ZrTi2VC4 (space group C2/m), -3.6% biaxial strain in the (001) plane by LDA => E_strained − E_unstrained 54.20 meV per atom, avg. in-plane stress (+ = tension) -24.99 GPa
POF (space group P21) by QSGW => calculated minimum direct energy gap 8.015 eV
WMoN2 (space group P-6m2) by r2SCAN => atomic volume 10 Å³/atom
C10H12N2S4 (space group P-1) by rVV10 (remark: doubtful) => hole effective mass (harmonic mean over directions) 1.649 m_e
Zr2MnIr2NiAl2 (space group P-4m2) by PET-OMat-S (machine-learned potential) => elastic tensor component C44 70.48 GPa, Poisson's ratio (Voigt–Reuss–Hill average) 0.332, speed of sound (longitudinal, polycrystalline) 5.094 km s⁻¹, transverse sound velocity vt of the polycrystalline aggregate 2.556 km s⁻¹, elastic Debye temperature θD 344.4 K
ZrSn2PtS8 (space group P3m1) by LDA => calculated band gap Eg 0.6 eV
AlAg3Cu4 (space group Pmm2) by r2SCAN => density of states within about 0.2 eV of the Fermi energy 0.259 states/eV per atom
1T-Sc2CCl2 (space group P-3m1) by MACE-MPA-0+D3(BJ) (machine-learned potential) => elastic tensor component C44 13.05 GPa, Poisson's ratio (Voigt–Reuss–Hill average) 0.260
CdZn3Se2Te2 (space group R3m) by LDA => calculated band gap Eg 0.5 eV
Sr2SiCN4 (space group C2/m) by r2SCAN => electron effective mass m* 0.59 m_e
AuIn2Bi (space group R3m), on the lattice of AgIn2Bi by r2SCAN => average distance from each atom to its closest neighbor 2.913 angstrom, ⟨d⟩ from the Au site to its 7 NNs 2.902 angstrom
AgZn5 (space group Cmmm), -0.75% uniaxial strain along [010] by r2SCAN+rVV10 => atomic volume 14 Å³/atom
IrMn (space group P4/mmm), +3.6% shear strain between [110] and [001] by HSE06 => net spin moment 0.2 μB/atom
Sn2BO3Br (space group P321) by DD-r2SCANH => calculated band gap Eg 3.9 eV
Al2Y3 (space group P4/mmm), at 6 GPa by r2SCAN => unit-cell parameter a 3.502 angstrom, unit-cell parameter c 19.01 angstrom, theoretical density 4.566 g/cc, average distance from each atom to its closest neighbor 3.084 angstrom, ⟨d⟩ from the Al site to its 8 NNs 3.044 angstrom [lab value: Al2Y3 (phase not stated) at ambient pressure: density 4.101 g/cm³ (X-ray density)]
MgHf4N5 (space group Immm) by HSE06 => formation enthalpy -1.7 eV per atom